Calculated properties

formula, system, method, remark, result
one added water molecule (whole or as two hydroxyls) in amorphous In-Ga oxide (In:Ga = 1:1), "at a site beside a void where it rests at charge 0 as two hydroxyls, with O bonded to Ga at 1.86 Å, In at 2.05 Å, and O bonded to In at 2.12 Å, In at 2.17 Å, Fermi level at the conduction band minimum, against water vapour", HSE, "a learned potential made the glass; not checked against measurements, and a related check on crystals missed; without dispersion; one site in one model; includes a lasting rearrangement of the glass", formation energy in charge state 0 -1.11 eV
H_i at the Si3N4/Al0.25Ga0.75N interface for both polarities of Al0.25Ga0.75N, "1.2 Å into the Al0.25Ga0.75N from interface 1, the metal face, (0001), of Al0.25Ga0.75N against Si3N4, bonded to 1 N at charge +1, bonded to 2 Al + 1 Ga at charge -1, Fermi level at the VBM of Al0.25Ga0.75N, against H2 molecules", HISS, one site in one model; its depth differs with its charge; not checked against measurements, defect formation energy in charge state -1 5.56 eV
Ru(CH2CHCHCH)(PhEt) adsorbed on Ru(10-15), PhEt: ethylbenzene, rev-vdW-DF2, this method missed its lab check, formation energy w.r.t. Ru(s) + CH4(g) + H2(g) 7.55 eV
CH3CH2C(O)CHCHCHCH(ads) on Mo(110), -, rev-vdW-DF2, this method missed its lab check, "reaction energy to form it from the gases CH4, H2O and H2 3.84 eV"
an interstitial N2 molecule in amorphous In-Ga-Zn oxide (In:Ga:Zn = 2:2:1), "at a site beside a void where it rests at charge 0 as an N2 molecule, with N bonded to no metal, and N bonded to no metal, Fermi level at the conduction band minimum, against N2 gas", HISS, a learned potential made the glass; not checked against measurements; without dispersion; one site in one model, formation energy in charge state 0 0.34 eV
F_O defect in a-In-Ga-O (In/Ga = 2/1), "at an O site originally bonded to Ga at 1.81 Å, In at 2.14 Å, In at 2.28 Å, Fermi level at the conduction band minimum, against ½F2 and ½O2", HISS, a learned potential made the glass; not checked against measurements; one site in one model, formation energy in charge state +1 -1.22 eV; formation energy in charge state -1 1.01 eV
N_O defect in a-In-Zn-O (In/Zn = 1/5), "mean over sites, Fermi level at the conduction band minimum, against ½N2 and ½O2", HISS, "a learned potential made the glass; not checked against measurements, and a related check on crystals missed", formation energy in charge state +1 5.84 eV; formation energy in charge state -1 3.90 eV
SiH3SiH2 adsorbed on Si-terminated ZrSi2(021) (axes c < a < b), -, r2SCAN+rVV10//rev-vdW-DF2, the same calculation in rev-vdW-DF2 missed its lab check, "formation energy (reference species: SiH4(g), H2(g)) -1.31 eV"